Calculated properties

HfZrO$_4$ (#7), nearest-neighbor Ta$_\text{Hf}$–Al$_\text{Hf}$ pair, polar orthorhombic phase, Hf and Zr in alternate (001) planes, charge -1, spin 1/2, about C1 symmetry, nucleus: Ta with 7 O at 1.97 to 2.34 Å, part of the defect and with the most spin by HSE06 (remark: transition-metal guests' couplings missed their lab check; much of the isotropic part may be the PAW potential's error; the PAW potential made test molecules' isotropic parts too large; the orbital term is left out, and may be large; the isotropic part lacks core polarization; in a test radical the isotropic part was over 25% off the all-electron value) → ¹⁸¹Ta principal hyperfine constant of smallest magnitude -379 MHz, ¹⁸¹Ta hyperfine matrix eigenvalue with the middle absolute value -412 MHz, tantalum-181 principal hyperfine parameter of greatest magnitude -623 MHz